First-principles data

compound  space group  theory  result
Mn5CrO8  C2/m  r2SCAN+U  E_form -2.12 eV per atom
F6 Ni1 Re1  Fm-3m  r2SCAN+U  V/N 15.3 Å3/atom